Formula  Case  Functional  Remark  Binding energy E_b of the carbon 1s level with respect to the vacuum level of the surface without adsorbates (calibrated to one measured line) [eV]
a-SiO₂ with OH coverage of 4.1 nm⁻²  C atom (in a molecule with no bond to the surface; bonded to 2 H and 2 C) of intact adsorbed Si(nPr)Cl3, coverage 0.69 per nm²  PBEsol ΔSCF on r²SCAN+rVV10 geometries  its lab check passed, but had no case like this; one small patch, and a learned potential made the glass; the surface is metastable, as it has a lower form  290.17